DFT results

Formula, Space group, Method, Remark, Mixing energy relative to MgZrZn and CdZrZn in the P4/nmm structure [meV atom⁻¹]
MgCd3Zr4Zn4, I4mm, AM05, doubtful: it includes the strain energy of another functional's geometry, -16.14